With HSE06 ΔSCF on r²SCAN+rVV10 geometries, we obtain for a surface Hf atom (bonded to 4 F and 4 O; 2.2 Å below the adsorbate-free surface's top heavy atom) beside intact adsorbed H2S on fluorinated (-111) facet of m-HfO2 (θ_F = 18.3 nm⁻²) (coverage 0.76 per nm²) (remark: its lab check passed, but had no case like this; the surface is metastable, as it has a lower form; its calibration, in a metal, may not carry over; a bond of the surface opens; less sure for a transition metal in a compound) a Hf 4f7/2 binding energy (referenced to the vacuum level of the adsorbate-free surface, calibrated to one measured line) of 24.93 eV.